r2SCAN+rVV10 gives Co3Pd2Pt3 (P3m1) a magnetic moment per atom of 0.98 μB per atom. DFT-PBEsol predicts that Mn6ZnSnN2 (P4/mmm) (+3% [100] uniaxial strain) has a magnetic moment per atom of 0.63 μB per atom. DFT-HSE06 gives RuCoCuAl (P4mm) (+6.75% shear strain between [001] and [110]) (remark: doubtful: the run may have ended in a false, metastable or unconverged electronic or spin state) a magnetic moment per atom of 0.63 μB per atom. DFT-PBEsol predicts that Co5Pd4Ni (P3m1) (+1% [1-100] uniaxial strain) (remark: doubtful) has a magnetic moment per atom of 1.09 μB per atom.